{"compound": "reaction Rh(cod)Cp(g) + 13 HCOOH(g) → Rh(s) + 26 CO(g) + 43/2 H2(g)", "system": "cod: 1,5-cyclooctadiene", "method": "optB88-vdW//rev-vdW-DF2", "remark": "this method missed its lab check, putting depositions too far uphill", "ΔE_elec of reaction [eV]": 29.72, "reaction free energy at 200 °C with each gas at 1 bar [eV]": 1.71, "reaction free energy at 300 °C with each gas at 1 bar [eV]": -2.96, "reaction free energy at 400 °C with each gas at 1 bar [eV]": -7.67}
{"compound": "reaction 1/2 RuSi(s) + SiHCl3(g) → 1/4 Ru2Si3(s) + 3/4 SiCl4(g) + 1/2 H2(g)", "method": "RPBE//rev-vdW-DF2", "remark": "not checked against measurements", "ΔE_elec of reaction [eV]": -0.06, "reaction free energy at 200 °C with each gas at 1 bar [eV]": -0.13, "reaction free energy at 300 °C with each gas at 1 bar [eV]": -0.13, "reaction free energy at 400 °C with each gas at 1 bar [eV]": -0.14}
{"compound": "reaction Ni(acac)2(g) + SiH3CH3(g) → NiSi(s) + 1/2 CH2CCHCCH(g) + 3/2 CH3CCH(g) + 4 CO(g) + 6 H2(g)", "system": "acac: acetylacetonate", "method": "rev-vdW-DF2", "remark": "this method missed its lab check, putting depositions too far uphill", "ΔE_elec of reaction [eV]": 10.34, "reaction free energy at 200 °C with each gas at 1 bar [eV]": 2.08, "reaction free energy at 300 °C with each gas at 1 bar [eV]": 0.65, "reaction free energy at 400 °C with each gas at 1 bar [eV]": -0.78}
{"compound": "reaction 23 NiSi(s) + Ni(Me-amd)2(g) → 12 Ni2Si(s) + Si3N4(s) + 8 SiC(s) + 9 H2(g)", "system": "Me-amd: N,N'-dimethylacetamidinate", "method": "r²SCAN+rVV10//rev-vdW-DF2", "remark": "this method missed its lab check, putting depositions too far uphill", "ΔE_elec of reaction [eV]": -9.90, "reaction free energy at 200 °C with each gas at 1 bar [eV]": -15.35, "reaction free energy at 300 °C with each gas at 1 bar [eV]": -16.11, "reaction free energy at 400 °C with each gas at 1 bar [eV]": -16.86}
{"compound": "reaction Co(acac)3(g) + 2 SiH3Cl(g) → CoSi2(s) + 2 CH3CCH(g) + 3 CH2CO(g) + 3 CO(g) + 11/2 H2(g) + 2 HCl(g)", "system": "acac: acetylacetonate", "method": "r²SCAN+rVV10//rev-vdW-DF2", "remark": "this method missed its lab check, putting depositions too far uphill", "ΔE_elec of reaction [eV]": 14.97, "reaction free energy at 200 °C with each gas at 1 bar [eV]": 4.52, "reaction free energy at 300 °C with each gas at 1 bar [eV]": 2.67, "reaction free energy at 400 °C with each gas at 1 bar [eV]": 0.81}
{"compound": "reaction Ni(iPr-dad)2(g) + Al(CH3)3(g) → NiAl(s) + 5 CH3CCH(g) + 4 HCN(g) + 17/2 H2(g)", "system": "iPr-dad: 1,4-diisopropyl-1,4-diazabutadiene", "method": "rev-vdW-DF2", "remark": "this method missed its lab check, putting depositions too far uphill", "ΔE_elec of reaction [eV]": 17.94, "reaction free energy at 200 °C with each gas at 1 bar [eV]": 4.64, "reaction free energy at 300 °C with each gas at 1 bar [eV]": 2.37, "reaction free energy at 400 °C with each gas at 1 bar [eV]": 0.09}
{"compound": "reaction [ScBr3]2(g) → 2 ScBr3(s)", "method": "r²SCAN+rVV10//rev-vdW-DF2", "remark": "this method missed its lab check, putting depositions too far uphill", "ΔE_elec of reaction [eV]": -3.05, "reaction free energy at 200 °C with each gas at 1 bar [eV]": -1.84, "reaction free energy at 300 °C with each gas at 1 bar [eV]": -1.60, "reaction free energy at 400 °C with each gas at 1 bar [eV]": -1.37}
{"compound": "reaction 12 TiAl(s) + AlH(CH3)2(g) → 13/2 TiAl2(s) + 7/2 TiH2(s) + 2 TiC(s)", "method": "RPBE//rev-vdW-DF2", "remark": "this method missed its lab check, putting depositions too far uphill", "ΔE_elec of reaction [eV]": -5.28, "reaction free energy at 200 °C with each gas at 1 bar [eV]": -3.90, "reaction free energy at 300 °C with each gas at 1 bar [eV]": -3.55, "reaction free energy at 400 °C with each gas at 1 bar [eV]": -3.21}
{"compound": "reaction Ir(acac)3(g) → Ir(s) + 27/4 C(s) + 3 CO2(g) + 21/4 CH4(g)", "system": "acac: acetylacetonate", "method": "r²SCAN+rVV10//rev-vdW-DF2", "remark": "this method missed its lab check, putting depositions too far uphill", "ΔE_elec of reaction [eV]": -4.52, "reaction free energy at 200 °C with each gas at 1 bar [eV]": -9.65, "reaction free energy at 300 °C with each gas at 1 bar [eV]": -10.61, "reaction free energy at 400 °C with each gas at 1 bar [eV]": -11.55}
{"compound": "reaction Ru(acac)3(g) + 3 CH3OH(g) → Ru(s) + 15/2 CH3CHO(g) + 3/2 CH2CO(g)", "system": "acac: acetylacetonate", "method": "r²SCAN+rVV10//rev-vdW-DF2", "remark": "this method missed its lab check, putting depositions too far uphill", "ΔE_elec of reaction [eV]": 5.21, "reaction free energy at 200 °C with each gas at 1 bar [eV]": 0.17, "reaction free energy at 300 °C with each gas at 1 bar [eV]": -0.74, "reaction free energy at 400 °C with each gas at 1 bar [eV]": -1.63}
{"compound": "reaction 3 MoBr4(g) + 1/2 Si2Cl6(g) + 15/2 H2(g) → Mo3Si(s) + 12 HBr(g) + 3 HCl(g)", "method": "optB88-vdW//rev-vdW-DF2", "remark": "this method missed its lab check, putting depositions too far uphill", "ΔE_elec of reaction [eV]": 4.76, "reaction free energy at 200 °C with each gas at 1 bar [eV]": 2.11, "reaction free energy at 300 °C with each gas at 1 bar [eV]": 1.58, "reaction free energy at 400 °C with each gas at 1 bar [eV]": 1.08}
{"compound": "reaction Mo(CH2CHCH2)Cp(CO)2(g) + 3 CH3CH(CH3)OH(g) → Mo(s) + 3 CH3C(CH3)O(g) + 8/3 CH3CHCH2(g) + 2 CO(g)", "method": "optB88-vdW//rev-vdW-DF2", "remark": "this method missed its lab check, putting depositions too far uphill", "ΔE_elec of reaction [eV]": 2.59, "reaction free energy at 200 °C with each gas at 1 bar [eV]": -1.02, "reaction free energy at 300 °C with each gas at 1 bar [eV]": -1.69, "reaction free energy at 400 °C with each gas at 1 bar [eV]": -2.36}
{"compound": "reaction 2 AlH3(N(CH3)3)(g) + Rh(CH2CHCH2)(CO)2(g) → RhAl(s) + AlH2(CH2CHCH2)(g) + 2 N(CH3)3(g) + 2 CO(g) + 2 H2(g)", "method": "RPBE//rev-vdW-DF2", "remark": "this method missed its lab check, putting depositions too far uphill", "ΔE_elec of reaction [eV]": -0.47, "reaction free energy at 200 °C with each gas at 1 bar [eV]": -3.19, "reaction free energy at 300 °C with each gas at 1 bar [eV]": -3.71, "reaction free energy at 400 °C with each gas at 1 bar [eV]": -4.22}
{"compound": "reaction 3/4 WSi2(s) + WOCl4(g) → 1/2 SiO2(s) + 7/4 W(s) + SiCl4(g)", "method": "r²SCAN+rVV10//rev-vdW-DF2", "remark": "this method missed its lab check, putting depositions too far uphill", "ΔE_elec of reaction [eV]": -3.29, "reaction free energy at 200 °C with each gas at 1 bar [eV]": -3.11, "reaction free energy at 300 °C with each gas at 1 bar [eV]": -3.08, "reaction free energy at 400 °C with each gas at 1 bar [eV]": -3.04}
{"compound": "reaction Ir(acac)3(g) + 69/2 H2O2(g) → Ir(s) + 15 CO2(g) + 45 H2O(g)", "system": "acac: acetylacetonate", "method": "RPBE//rev-vdW-DF2", "remark": "this method missed its lab check, putting depositions too far uphill", "ΔE_elec of reaction [eV]": -110.40, "reaction free energy at 200 °C with each gas at 1 bar [eV]": -127.36, "reaction free energy at 300 °C with each gas at 1 bar [eV]": -130.69, "reaction free energy at 400 °C with each gas at 1 bar [eV]": -133.94}
{"compound": "reaction 7/2 [Al(N(CH3)2)3]2(g) + TiF4(g) → Al3Ti(s) + 4 Al(N(CH3)2)2F(g) + 13 CH3NCH2(g) + 13/2 H2(g)", "method": "r²SCAN+rVV10//rev-vdW-DF2", "remark": "this method missed its lab check, putting depositions too far uphill", "ΔE_elec of reaction [eV]": 26.67, "reaction free energy at 200 °C with each gas at 1 bar [eV]": 9.43, "reaction free energy at 300 °C with each gas at 1 bar [eV]": 6.36, "reaction free energy at 400 °C with each gas at 1 bar [eV]": 3.28}